When γ-Y2Si2O7 is calculated with PBE, the transverse elastic wave velocity in the polycrystal is 3.978 km s⁻¹ and the Debye temperature from elastic constants is 559.5 K.